Relaxed structures from a DFT study of TaI5 adsorbed on Al-terminated Al3Ta(110) precovered with 17.2 H per nm²

They can include metastable forms and reference structures, such as a clean host or a free molecule. Learned potentials proposed many of the starting structures, and made any amorphous part.

A slab (Al66H24I5Ta19, net moment 0.4 μB), relaxed in rev-vdW-DF2 with the first 48 atoms held:
114
Lattice="10.8783 0 0 -2.7196 12.8247 0 0 0 27.5" pbc="T T F"
Al 1.36 2.138 6
Al 4.079 2.138 6
Al 6.799 2.138 6
Al 9.518 2.138 6
Al -1.36 6.412 6
Al 1.36 6.412 6
Al 4.079 6.412 6
Al 6.799 6.412 6
Al -1.36 10.687 6
Al 1.36 10.687 6
Al 4.079 10.687 6
Al 6.799 10.687 6
Al 0 0 7.36
Ta 2.72 0 7.36
Al 5.439 0 7.36
Ta 8.159 0 7.36
Ta 0 4.275 7.36
Al 2.72 4.275 7.36
Ta 5.439 4.275 7.36
Al 8.159 4.275 7.36
Al 0 8.55 7.36
Ta 2.72 8.55 7.36
Al 5.439 8.55 7.36
Ta 8.159 8.55 7.36
Al 1.36 2.138 8.72
Al 4.079 2.138 8.72
Al 6.799 2.138 8.72
Al 9.518 2.138 8.72
Al -1.36 6.412 8.72
Al 1.36 6.412 8.72
Al 4.079 6.412 8.72
Al 6.799 6.412 8.72
Al -1.36 10.687 8.72
Al 1.36 10.687 8.72
Al 4.079 10.687 8.72
Al 6.799 10.687 8.72
Ta 0 0 10.079
Al 2.72 0 10.079
Ta 5.439 0 10.079
Al 8.159 0 10.079
Al 0 4.275 10.079
Ta 2.72 4.275 10.079
Al 5.439 4.275 10.079
Ta 8.159 4.275 10.079
Ta 0 8.55 10.079
Al 2.72 8.55 10.079
Ta 5.439 8.55 10.079
Al 8.159 8.55 10.079
Al -1.355 6.409 11.438
Al 4.081 6.412 11.443
Al 6.797 6.41 11.438
Al -1.359 10.664 11.435
Al 6.794 10.683 11.416
Al 1.351 2.124 11.473
Al 4.077 2.146 11.513
Al 6.783 2.147 11.452
Al 9.51 2.145 11.46
Al 1.366 6.401 11.486
Al 1.367 10.682 11.488
Al 4.095 10.692 11.507
Ta 8.178 0.016 12.814
Al 2.778 4.233 12.828
Ta 5.478 4.322 12.814
Al 8.178 4.314 12.814
Al -0.027 8.541 12.774
Al 5.433 8.534 12.821
Ta 8.135 8.531 12.756
Ta -0.045 12.791 12.807
Al 8.143 12.794 12.801
Ta 0.026 4.274 12.878
Ta 2.695 8.557 12.86
Al 2.742 12.743 12.885
H 4.127 0.819 13.626
Al -1.465 10.591 14.134
Al 6.824 10.619 14.103
Al 9.536 1.975 14.238
Al 6.795 2.148 14.156
Al 1.5 2.179 14.227
Al 4.075 6.444 14.174
Al 1.325 6.48 14.231
Al 6.772 6.461 14.181
Al 9.425 6.544 14.184
H 3.283 9.608 14.315
Al 1.327 10.485 14.355
H 0.224 11.92 14.387
H 2.265 0.635 14.451
H -0.555 3.579 14.46
H 0.464 4.93 14.527
H 5.756 4.692 14.581
H 2.498 7.917 14.555
H 8.352 8.599 14.569
Al 4.263 11.169 14.574
H 2.591 11.729 14.551
H 8.122 0.004 14.651
Al 4.466 3.26 15.127
H 2.72 5.822 15.139
H -0.279 9.924 15.087
H 0.114 1.581 15.225
H 8.218 2.594 15.235
H -0.086 7.012 15.226
H 5.624 10.121 15.184
H 8.117 11.141 15.212
H 2.754 2.664 15.328
H 8.114 6.005 15.294
H 5.394 6.912 15.274
H 5.648 1.861 15.428
H 1.636 10.334 16.056
H 4.495 3.912 16.587
I 3.991 11.579 17.235
I 0.258 12.742 17.418
I 2.605 7.912 17.539
Ta 1.356 10.309 17.918
I -1.039 9.125 18.085
I 2.054 10.687 20.452

A slab (Al66H24I5Ta19, net moment 0.3 μB), relaxed in rev-vdW-DF2 with the first 48 atoms held:
114
Lattice="10.8783 0 0 -2.7196 12.8247 0 0 0 27.5" pbc="T T F"
Al 1.36 2.138 6
Al 4.079 2.138 6
Al 6.799 2.138 6
Al 9.518 2.138 6
Al -1.36 6.412 6
Al 1.36 6.412 6
Al 4.079 6.412 6
Al 6.799 6.412 6
Al -1.36 10.687 6
Al 1.36 10.687 6
Al 4.079 10.687 6
Al 6.799 10.687 6
Al 0 0 7.36
Ta 2.72 0 7.36
Al 5.439 0 7.36
Ta 8.159 0 7.36
Ta 0 4.275 7.36
Al 2.72 4.275 7.36
Ta 5.439 4.275 7.36
Al 8.159 4.275 7.36
Al 0 8.55 7.36
Ta 2.72 8.55 7.36
Al 5.439 8.55 7.36
Ta 8.159 8.55 7.36
Al 1.36 2.138 8.72
Al 4.079 2.138 8.72
Al 6.799 2.138 8.72
Al 9.518 2.138 8.72
Al -1.36 6.412 8.72
Al 1.36 6.412 8.72
Al 4.079 6.412 8.72
Al 6.799 6.412 8.72
Al -1.36 10.687 8.72
Al 1.36 10.687 8.72
Al 4.079 10.687 8.72
Al 6.799 10.687 8.72
Ta 0 0 10.079
Al 2.72 0 10.079
Ta 5.439 0 10.079
Al 8.159 0 10.079
Al 0 4.275 10.079
Ta 2.72 4.275 10.079
Al 5.439 4.275 10.079
Ta 8.159 4.275 10.079
Ta 0 8.55 10.079
Al 2.72 8.55 10.079
Ta 5.439 8.55 10.079
Al 8.159 8.55 10.079
Al 9.514 2.131 11.438
Al -1.358 6.407 11.437
Al 4.075 6.415 11.449
Al 6.789 6.422 11.431
Al -1.358 10.667 11.437
Al 6.794 10.684 11.414
Al 1.352 2.127 11.468
Al 4.073 2.148 11.511
Al 6.784 2.143 11.456
Al 1.36 6.403 11.487
Al 1.362 10.685 11.494
Al 4.09 10.688 11.514
Ta 8.168 0.016 12.812
Al 2.781 4.245 12.799
Ta 5.483 4.323 12.819
Al 8.156 4.343 12.801
Al -0.018 8.544 12.788
Al 5.43 8.541 12.816
Ta 8.138 8.537 12.759
Ta -0.062 12.807 12.815
Al 8.132 12.796 12.79
Ta 0.02 4.265 12.854
Ta 2.7 8.555 12.863
Al 2.724 12.749 12.888
H 4.11 0.828 13.642
H 9.576 3.724 14.064
Al -1.47 10.612 14.131
Al 6.82 10.617 14.099
Al 6.773 2.137 14.161
Al 1.428 2.262 14.241
Al 1.301 6.343 14.226
Al 4.076 6.456 14.182
Al 6.79 6.475 14.169
Al 9.452 6.58 14.186
Al 9.508 1.891 14.295
Al 1.3 10.506 14.348
H 2.175 0.701 14.432
H 3.175 9.576 14.38
H 0.201 11.959 14.413
H 2.501 7.821 14.519
Al 4.232 11.098 14.519
H 2.583 11.727 14.53
H 0.49 4.647 14.593
H 5.66 4.729 14.585
H 8.286 8.663 14.575
H 5.374 12.755 14.645
Al 4.443 3.248 15.119
H 2.733 5.774 15.145
H -0.293 9.938 15.085
H 5.61 10.102 15.159
H 8.103 11.153 15.205
H 0.034 1.694 15.329
H 8.188 2.551 15.271
H 2.703 2.717 15.322
H 8.176 5.972 15.263
H -0.046 6.941 15.251
H 5.423 6.921 15.272
H 5.611 1.84 15.419
H 1.604 10.354 16.048
H 4.476 3.877 16.588
I 3.979 11.565 17.192
I 0.26 12.758 17.429
I 2.605 7.921 17.532
Ta 1.364 10.322 17.916
I -1.033 9.135 18.067
I 2.068 10.699 20.448

A slab (Al66H24I5Ta19), relaxed in rev-vdW-DF2 with the first 48 atoms held:
114
Lattice="10.8783 0 0 -2.7196 12.8247 0 0 0 27.5" pbc="T T F"
Al 1.36 2.138 6
Al 4.079 2.138 6
Al 6.799 2.138 6
Al 9.518 2.138 6
Al -1.36 6.412 6
Al 1.36 6.412 6
Al 4.079 6.412 6
Al 6.799 6.412 6
Al -1.36 10.687 6
Al 1.36 10.687 6
Al 4.079 10.687 6
Al 6.799 10.687 6
Al 0 0 7.36
Ta 2.72 0 7.36
Al 5.439 0 7.36
Ta 8.159 0 7.36
Ta 0 4.275 7.36
Al 2.72 4.275 7.36
Ta 5.439 4.275 7.36
Al 8.159 4.275 7.36
Al 0 8.55 7.36
Ta 2.72 8.55 7.36
Al 5.439 8.55 7.36
Ta 8.159 8.55 7.36
Al 1.36 2.138 8.72
Al 4.079 2.138 8.72
Al 6.799 2.138 8.72
Al 9.518 2.138 8.72
Al -1.36 6.412 8.72
Al 1.36 6.412 8.72
Al 4.079 6.412 8.72
Al 6.799 6.412 8.72
Al -1.36 10.687 8.72
Al 1.36 10.687 8.72
Al 4.079 10.687 8.72
Al 6.799 10.687 8.72
Ta 0 0 10.079
Al 2.72 0 10.079
Ta 5.439 0 10.079
Al 8.159 0 10.079
Al 0 4.275 10.079
Ta 2.72 4.275 10.079
Al 5.439 4.275 10.079
Ta 8.159 4.275 10.079
Ta 0 8.55 10.079
Al 2.72 8.55 10.079
Ta 5.439 8.55 10.079
Al 8.159 8.55 10.079
Al 1.357 2.127 11.417
Al -1.347 6.418 11.409
Al -1.365 10.683 11.405
Al 1.302 10.71 11.407
Al 4.148 10.758 11.436
Al 4.073 2.14 11.459
Al 6.796 2.119 11.484
Al 9.52 2.1 11.49
Al 1.366 6.402 11.451
Al 4.086 6.408 11.509
Al 6.809 6.428 11.497
Al 6.811 10.71 11.521
Al 5.478 0.009 12.741
H 2.855 10.377 12.718
Ta -0.026 4.251 12.809
Al 2.716 4.282 12.78
Al 8.118 4.33 12.777
Al 0.022 8.591 12.774
Ta 2.689 8.568 12.841
Ta 8.216 8.605 12.795
Al -2.704 12.767 12.798
Ta 0.029 12.79 12.829
Ta 5.436 4.28 12.871
Al 5.464 8.502 12.911
Ta 8.194 0.067 13.006
H 4.134 9.235 13.841
H 9.506 3.827 14.045
H -1.282 12.193 14.033
Al 1.336 2.204 14.137
Al -1.346 6.495 14.066
Al 4.058 1.997 14.194
Al 6.799 2.212 14.226
Al 1.247 6.288 14.194
Al 9.544 2.021 14.347
H 2.892 7.538 14.338
Al 1.407 10.838 14.284
H 5.879 5.245 14.413
Al 6.912 6.738 14.385
H 5.322 7.417 14.39
Al -1.318 10.395 14.365
Al 6.716 10.502 14.355
H 5.191 3.542 14.515
H 0.417 4.562 14.549
H 2.184 9.257 14.473
H 9.178 0.244 14.579
H 3.234 0.256 14.585
H 7.271 0.413 14.564
Al 4.018 6.106 14.565
H 8.199 8.19 14.572
H 8.317 5.792 15.018
Al 4.377 11.464 15.133
H 5.437 1.54 15.21
H 2.712 2.615 15.21
H -0.09 6.939 15.189
H 0.104 1.696 15.333
H 8.183 2.631 15.341
H 2.3 5.708 15.314
H 0.176 10.182 15.31
H 2.625 11.41 15.377
H 4.35 6.105 16.123
I -2.298 11.173 16.799
I 6.942 7.525 17.016
Ta 5.727 10.069 17.041
I 3.34 8.922 17.36
I 4.957 12.787 17.519
I 6.439 10.198 19.711

A slab (Al66H24I5Ta19, net moment 0.4 μB), relaxed in rev-vdW-DF2 with the first 48 atoms held:
114
Lattice="10.8783 0 0 -2.7196 12.8247 0 0 0 27.5" pbc="T T F"
Al 1.36 2.138 6
Al 4.079 2.138 6
Al 6.799 2.138 6
Al 9.518 2.138 6
Al -1.36 6.412 6
Al 1.36 6.412 6
Al 4.079 6.412 6
Al 6.799 6.412 6
Al -1.36 10.687 6
Al 1.36 10.687 6
Al 4.079 10.687 6
Al 6.799 10.687 6
Al 0 0 7.36
Ta 2.72 0 7.36
Al 5.439 0 7.36
Ta 8.159 0 7.36
Ta 0 4.275 7.36
Al 2.72 4.275 7.36
Ta 5.439 4.275 7.36
Al 8.159 4.275 7.36
Al 0 8.55 7.36
Ta 2.72 8.55 7.36
Al 5.439 8.55 7.36
Ta 8.159 8.55 7.36
Al 1.36 2.138 8.72
Al 4.079 2.138 8.72
Al 6.799 2.138 8.72
Al 9.518 2.138 8.72
Al -1.36 6.412 8.72
Al 1.36 6.412 8.72
Al 4.079 6.412 8.72
Al 6.799 6.412 8.72
Al -1.36 10.687 8.72
Al 1.36 10.687 8.72
Al 4.079 10.687 8.72
Al 6.799 10.687 8.72
Ta 0 0 10.079
Al 2.72 0 10.079
Ta 5.439 0 10.079
Al 8.159 0 10.079
Al 0 4.275 10.079
Ta 2.72 4.275 10.079
Al 5.439 4.275 10.079
Ta 8.159 4.275 10.079
Ta 0 8.55 10.079
Al 2.72 8.55 10.079
Ta 5.439 8.55 10.079
Al 8.159 8.55 10.079
Al 4.08 6.412 11.448
Al 6.797 6.406 11.437
Al 9.517 6.407 11.446
Al -1.358 10.665 11.438
Al 6.795 10.681 11.416
Al 1.358 2.126 11.476
Al 6.782 2.147 11.454
Al 9.511 2.138 11.452
Al 4.077 2.151 11.515
Al 1.363 6.407 11.472
Al 1.368 10.683 11.486
Al 4.098 10.688 11.506
Ta 8.166 0.01 12.805
Al 2.766 4.252 12.837
Ta 5.474 4.321 12.823
Al 8.181 4.286 12.823
Al -0.009 8.542 12.773
Al 5.447 8.532 12.822
Ta 8.15 8.525 12.763
Ta -0.054 12.793 12.812
Al 8.13 12.795 12.807
Ta 0.023 4.278 12.855
Ta 2.71 8.556 12.855
Al 2.733 12.731 12.883
H 4.123 0.818 13.624
Al -1.46 10.598 14.139
Al 6.828 10.62 14.107
Al 9.514 2.022 14.204
Al 6.777 2.126 14.158
Al 1.457 2.173 14.224
Al 6.79 6.441 14.174
Al 1.352 6.458 14.217
Al 4.098 6.451 14.187
Al 9.452 6.578 14.213
H 3.292 9.61 14.311
Al 1.332 10.474 14.361
H 0.224 11.914 14.386
H 2.268 0.645 14.456
H -0.053 3.466 14.474
H -0.014 5.14 14.455
H 2.526 7.904 14.546
H 8.128 0.024 14.642
H 5.745 4.672 14.596
H 8.39 8.501 14.577
Al 4.266 11.172 14.572
H 2.586 11.72 14.553
Al 4.446 3.251 15.119
H -0.277 9.923 15.094
H 0.043 1.5 15.181
H 8.22 2.608 15.233
H 2.731 5.823 15.163
H -0.021 7.085 15.217
H 5.625 10.127 15.189
H 8.119 11.137 15.224
H 2.686 2.701 15.316
H 8.153 5.99 15.29
H 5.43 6.91 15.279
H 5.63 1.844 15.424
H 1.649 10.319 16.06
H 4.466 3.853 16.599
I 3.992 11.623 17.226
I 0.242 12.716 17.419
I 2.697 7.939 17.559
Ta 1.39 10.306 17.927
I -0.979 9.072 18.09
I 2.078 10.714 20.46

A slab (Al66H24I5Ta19), relaxed in rev-vdW-DF2 with the first 48 atoms held:
114
Lattice="10.8783 0 0 -2.7196 12.8247 0 0 0 27.5" pbc="T T F"
Al 1.36 2.138 6
Al 4.079 2.138 6
Al 6.799 2.138 6
Al 9.518 2.138 6
Al -1.36 6.412 6
Al 1.36 6.412 6
Al 4.079 6.412 6
Al 6.799 6.412 6
Al -1.36 10.687 6
Al 1.36 10.687 6
Al 4.079 10.687 6
Al 6.799 10.687 6
Al 0 0 7.36
Ta 2.72 0 7.36
Al 5.439 0 7.36
Ta 8.159 0 7.36
Ta 0 4.275 7.36
Al 2.72 4.275 7.36
Ta 5.439 4.275 7.36
Al 8.159 4.275 7.36
Al 0 8.55 7.36
Ta 2.72 8.55 7.36
Al 5.439 8.55 7.36
Ta 8.159 8.55 7.36
Al 1.36 2.138 8.72
Al 4.079 2.138 8.72
Al 6.799 2.138 8.72
Al 9.518 2.138 8.72
Al -1.36 6.412 8.72
Al 1.36 6.412 8.72
Al 4.079 6.412 8.72
Al 6.799 6.412 8.72
Al -1.36 10.687 8.72
Al 1.36 10.687 8.72
Al 4.079 10.687 8.72
Al 6.799 10.687 8.72
Ta 0 0 10.079
Al 2.72 0 10.079
Ta 5.439 0 10.079
Al 8.159 0 10.079
Al 0 4.275 10.079
Ta 2.72 4.275 10.079
Al 5.439 4.275 10.079
Ta 8.159 4.275 10.079
Ta 0 8.55 10.079
Al 2.72 8.55 10.079
Ta 5.439 8.55 10.079
Al 8.159 8.55 10.079
Al 1.288 2.138 11.44
Al 4.143 2.168 11.408
Al 6.799 2.152 11.435
Al -1.361 6.429 11.441
Al 4.101 6.404 11.429
Al -1.325 10.683 11.426
Al 4.065 10.68 11.418
Al 6.814 10.677 11.428
Al 9.511 2.135 11.472
Al 1.369 6.383 11.461
Al 6.808 6.454 11.494
Al 1.386 10.669 11.503
Ta 8.146 0.045 12.816
H 2.94 1.799 12.808
Al 2.754 4.259 12.788
Ta 5.451 4.306 12.773
Al 8.173 4.271 12.794
Ta 2.742 8.509 12.776
Al 0.014 8.564 12.766
Al 2.776 12.737 12.828
Ta 0.025 12.815 12.845
Ta 0.033 4.254 12.9
Al 5.463 8.586 12.876
Ta 8.202 8.638 12.859
Al 8.155 12.602 12.891
H 5.332 11.078 13.207
H 6.775 5.503 13.266
H 4.01 9.569 13.633
H 4.213 0.488 13.89
Al 6.755 2.23 14.139
Al -1.35 6.429 14.127
Al 4.186 6.42 14.134
Al 9.523 2.047 14.21
Al 1.433 6.52 14.207
Al 1.434 2.157 14.276
Al -1.285 10.598 14.281
H 0.203 11.721 14.287
Al 1.606 10.276 14.389
Al 6.769 10.582 14.433
H 2.263 0.609 14.502
H -0.654 3.697 14.511
H 0.754 4.846 14.493
H 5.362 4.805 14.528
H 8.464 0.367 14.584
H 2.384 8.454 14.588
H 8.566 8.674 14.671
Al 7.1 7.404 14.966
Al 4.4 3.246 15.088
Al 4.422 11.729 15.113
H 0.032 1.558 15.214
H 8.172 2.637 15.186
H 2.818 5.966 15.21
H 0.03 6.999 15.187
H 8.301 6.047 15.283
H 5.436 6.913 15.275
H 0.197 9.888 15.274
H 2.624 11.319 15.289
H 5.574 1.865 15.359
H 2.673 2.647 15.359
H 4.44 3.859 16.561
I -2.112 11.503 16.754
Ta 5.904 10.499 17.068
I 3.692 9.001 17.343
I 7.492 0.276 17.44
I 7.387 8.033 17.485
I 6.589 10.914 19.735

A slab (Al66H24I5Ta19, net moment 0.3 μB), relaxed in rev-vdW-DF2 with the first 48 atoms held:
114
Lattice="10.8783 0 0 -2.7196 12.8247 0 0 0 27.5" pbc="T T F"
Al 1.36 2.138 6
Al 4.079 2.138 6
Al 6.799 2.138 6
Al 9.518 2.138 6
Al -1.36 6.412 6
Al 1.36 6.412 6
Al 4.079 6.412 6
Al 6.799 6.412 6
Al -1.36 10.687 6
Al 1.36 10.687 6
Al 4.079 10.687 6
Al 6.799 10.687 6
Al 0 0 7.36
Ta 2.72 0 7.36
Al 5.439 0 7.36
Ta 8.159 0 7.36
Ta 0 4.275 7.36
Al 2.72 4.275 7.36
Ta 5.439 4.275 7.36
Al 8.159 4.275 7.36
Al 0 8.55 7.36
Ta 2.72 8.55 7.36
Al 5.439 8.55 7.36
Ta 8.159 8.55 7.36
Al 1.36 2.138 8.72
Al 4.079 2.138 8.72
Al 6.799 2.138 8.72
Al 9.518 2.138 8.72
Al -1.36 6.412 8.72
Al 1.36 6.412 8.72
Al 4.079 6.412 8.72
Al 6.799 6.412 8.72
Al -1.36 10.687 8.72
Al 1.36 10.687 8.72
Al 4.079 10.687 8.72
Al 6.799 10.687 8.72
Ta 0 0 10.079
Al 2.72 0 10.079
Ta 5.439 0 10.079
Al 8.159 0 10.079
Al 0 4.275 10.079
Ta 2.72 4.275 10.079
Al 5.439 4.275 10.079
Ta 8.159 4.275 10.079
Ta 0 8.55 10.079
Al 2.72 8.55 10.079
Ta 5.439 8.55 10.079
Al 8.159 8.55 10.079
Al 6.786 2.16 11.45
Al 6.789 6.417 11.447
Al 9.514 6.413 11.448
Al -1.364 10.66 11.42
Al 1.359 10.663 11.444
Al 6.785 10.689 11.425
Al 1.364 2.12 11.49
Al 9.517 2.142 11.459
Al 4.09 2.151 11.506
Al 1.349 6.414 11.479
Al 4.072 6.42 11.453
Al 4.082 10.697 11.49
Ta 8.168 0.021 12.815
Ta 0.019 4.274 12.844
Ta 5.466 4.338 12.825
Al 8.177 4.3 12.814
Ta 8.132 8.542 12.754
Al -0.037 8.578 12.771
Al 5.419 8.569 12.829
Ta 0.004 12.756 12.809
Al 2.753 12.793 12.846
Al 8.153 12.787 12.789
Al 2.754 4.254 12.865
Ta 2.667 8.584 12.866
H 4.006 1.176 13.32
H 1.289 11.997 13.978
H 3.234 9.883 14.112
Al -1.444 10.64 14.139
Al 6.845 10.601 14.126
Al 1.535 2.002 14.233
Al 9.551 2.061 14.19
Al 6.793 2.182 14.159
Al 1.342 6.446 14.219
Al 4.063 6.494 14.191
Al 6.763 6.465 14.175
Al 9.433 6.563 14.176
H -0.052 3.427 14.448
H -0.01 5.117 14.453
H 8.297 0.189 14.64
H 2.32 0.356 14.553
H 5.777 4.698 14.593
H 2.503 8.031 14.601
H 8.342 8.368 14.558
Al 1.259 10.24 14.613
Al 4.411 11.363 14.763
H 0.089 1.446 15.146
Al 4.456 3.281 15.119
H 8.24 2.633 15.206
H 2.717 5.909 15.22
H 8.135 5.956 15.205
H -0.06 7.093 15.151
H 8.123 11.188 15.206
H 2.758 2.579 15.288
H 5.408 6.934 15.281
H -0.398 10.075 15.313
H 5.705 10.226 15.332
H 5.651 1.87 15.422
H 1.723 10.659 16.064
H 3.789 11.599 16.199
H 4.425 3.871 16.6
I 0.58 4.135 17.507
I 8.559 8.346 17.64
I 1.379 7.753 17.962
I 7.811 4.705 18.137
Ta -0.84 6.235 18.474
I -0.721 6.231 21.076

A slab (Al66H24I5Ta19, net moment 0.4 μB), relaxed in rev-vdW-DF2 with the first 48 atoms held:
114
Lattice="10.8783 0 0 -2.7196 12.8247 0 0 0 27.5" pbc="T T F"
Al 1.36 2.138 6
Al 4.079 2.138 6
Al 6.799 2.138 6
Al 9.518 2.138 6
Al -1.36 6.412 6
Al 1.36 6.412 6
Al 4.079 6.412 6
Al 6.799 6.412 6
Al -1.36 10.687 6
Al 1.36 10.687 6
Al 4.079 10.687 6
Al 6.799 10.687 6
Al 0 0 7.36
Ta 2.72 0 7.36
Al 5.439 0 7.36
Ta 8.159 0 7.36
Ta 0 4.275 7.36
Al 2.72 4.275 7.36
Ta 5.439 4.275 7.36
Al 8.159 4.275 7.36
Al 0 8.55 7.36
Ta 2.72 8.55 7.36
Al 5.439 8.55 7.36
Ta 8.159 8.55 7.36
Al 1.36 2.138 8.72
Al 4.079 2.138 8.72
Al 6.799 2.138 8.72
Al 9.518 2.138 8.72
Al -1.36 6.412 8.72
Al 1.36 6.412 8.72
Al 4.079 6.412 8.72
Al 6.799 6.412 8.72
Al -1.36 10.687 8.72
Al 1.36 10.687 8.72
Al 4.079 10.687 8.72
Al 6.799 10.687 8.72
Ta 0 0 10.079
Al 2.72 0 10.079
Ta 5.439 0 10.079
Al 8.159 0 10.079
Al 0 4.275 10.079
Ta 2.72 4.275 10.079
Al 5.439 4.275 10.079
Ta 8.159 4.275 10.079
Ta 0 8.55 10.079
Al 2.72 8.55 10.079
Ta 5.439 8.55 10.079
Al 8.159 8.55 10.079
Al 6.787 2.156 11.449
Al 4.084 6.411 11.448
Al 6.806 6.395 11.435
Al -1.354 10.665 11.439
Al 6.788 10.686 11.427
Al 1.36 2.118 11.497
Al 9.518 2.139 11.455
Al 4.076 2.151 11.496
Al -1.354 6.417 11.461
Al 1.366 6.419 11.484
Al 1.371 10.678 11.486
Al 4.074 10.703 11.455
Ta 8.155 0.011 12.789
Al 2.758 4.227 12.848
Ta 5.475 4.312 12.823
Al 8.188 4.282 12.825
Al 5.46 8.507 12.799
Ta 8.13 8.541 12.759
Al -0.02 8.603 12.779
Ta -0.013 12.769 12.834
Al 2.73 12.822 12.793
Al 8.142 12.779 12.81
Ta 0.027 4.276 12.856
Ta 2.711 8.57 12.878
H 4.089 1.021 13.473
H 4.07 9.227 13.986
Al 9.541 2.047 14.196
Al 1.514 2.058 14.233
Al 6.802 2.132 14.167
Al 4.061 6.388 14.173
Al 6.758 6.428 14.16
Al 1.348 6.475 14.216
Al 9.432 6.583 14.184
Al -1.444 10.626 14.155
Al 6.825 10.624 14.151
H 0.914 11.821 14.181
Al 4.225 11.067 14.36
H 2.266 0.44 14.547
H -0.02 3.425 14.46
H 0.046 5.116 14.476
H 5.796 4.646 14.596
H 2.38 8.135 14.63
H 8.445 8.38 14.552
H 5.361 12.805 14.62
Al 1.451 10.172 14.808
H 0.074 1.428 15.116
Al 4.45 3.241 15.111
H -0.062 7.127 15.131
H 8.227 2.6 15.218
H 2.713 5.882 15.206
H 8.124 5.958 15.204
H 5.354 6.929 15.24
H 8.08 11.163 15.244
H 2.736 2.606 15.302
H -0.401 10.045 15.272
H 5.552 10.266 15.286
H 5.644 1.839 15.425
H 3.063 11.282 15.47
H 1.467 10.018 16.394
H 4.411 3.851 16.584
I -0.139 3.446 17.615
I 8.742 8.183 17.661
I 7.275 4.75 18.045
I 1.344 6.838 18.03
Ta -1.141 5.808 18.514
I -1.114 5.795 21.117

A slab (Al66H24Ta18), relaxed in rev-vdW-DF2 with the first 48 atoms held:
108
Lattice="10.8783 0 0 -2.7196 12.8247 0 0 0 27.5" pbc="T T F"
Al 1.36 2.138 6
Al 4.079 2.138 6
Al 6.799 2.138 6
Al 9.518 2.138 6
Al -1.36 6.412 6
Al 1.36 6.412 6
Al 4.079 6.412 6
Al 6.799 6.412 6
Al -1.36 10.687 6
Al 1.36 10.687 6
Al 4.079 10.687 6
Al 6.799 10.687 6
Al 0 0 7.36
Ta 2.72 0 7.36
Al 5.439 0 7.36
Ta 8.159 0 7.36
Ta 0 4.275 7.36
Al 2.72 4.275 7.36
Ta 5.439 4.275 7.36
Al 8.159 4.275 7.36
Al 0 8.55 7.36
Ta 2.72 8.55 7.36
Al 5.439 8.55 7.36
Ta 8.159 8.55 7.36
Al 1.36 2.138 8.72
Al 4.079 2.138 8.72
Al 6.799 2.138 8.72
Al 9.518 2.138 8.72
Al -1.36 6.412 8.72
Al 1.36 6.412 8.72
Al 4.079 6.412 8.72
Al 6.799 6.412 8.72
Al -1.36 10.687 8.72
Al 1.36 10.687 8.72
Al 4.079 10.687 8.72
Al 6.799 10.687 8.72
Ta 0 0 10.079
Al 2.72 0 10.079
Ta 5.439 0 10.079
Al 8.159 0 10.079
Al 0 4.275 10.079
Ta 2.72 4.275 10.079
Al 5.439 4.275 10.079
Ta 8.159 4.275 10.079
Ta 0 8.55 10.079
Al 2.72 8.55 10.079
Ta 5.439 8.55 10.079
Al 8.159 8.55 10.079
Al 9.514 2.139 11.445
Al 6.787 2.161 11.444
Al 4.076 6.41 11.447
Al 6.795 6.407 11.437
Al -1.353 10.664 11.447
Al 6.792 10.68 11.419
Al 1.358 2.115 11.495
Al 4.069 2.155 11.494
Al 1.353 6.416 11.469
Al 9.515 6.418 11.456
Al 1.37 10.688 11.493
Al 4.08 10.687 11.473
Al 5.444 0.018 12.776
Ta 8.145 0.014 12.785
Al 2.757 4.244 12.841
Ta 5.471 4.318 12.829
Al 8.181 4.281 12.819
Al 5.432 8.536 12.814
Ta 8.131 8.533 12.782
Al -0.015 8.603 12.798
Al 8.129 12.778 12.809
Ta 0.021 4.274 12.855
Ta 2.701 8.559 12.858
Ta -0.031 12.769 12.852
H 4.106 0.927 13.57
Al 6.763 10.633 14.142
Al 9.537 2.036 14.186
Al 1.498 2.077 14.231
Al 6.81 2.118 14.161
Al 1.331 6.403 14.2
Al 4.075 6.427 14.186
Al 6.773 6.432 14.167
Al 9.437 6.584 14.209
Al -1.498 10.61 14.176
Al 4.16 11.021 14.29
H 0.744 11.823 14.266
H 3.224 9.45 14.366
H 0.031 3.429 14.458
H -0.103 5.116 14.462
H 2.561 7.818 14.507
H 2.246 0.476 14.553
H 5.762 4.676 14.598
H 8.403 8.419 14.59
H 5.305 12.732 14.609
Al 1.375 10.232 14.774
Al 4.466 3.237 15.107
H 0.055 1.477 15.176
H 8.253 2.594 15.242
H 2.701 5.846 15.229
H -0.014 7.073 15.207
H 7.996 11.166 15.245
H 2.716 2.648 15.304
H 8.14 5.978 15.277
H 5.395 6.91 15.274
H -0.476 10.107 15.349
H 5.44 10.243 15.258
H 2.9 11.446 15.271
H 5.661 1.83 15.422
H 1.512 9.845 16.313
H 4.475 3.812 16.597
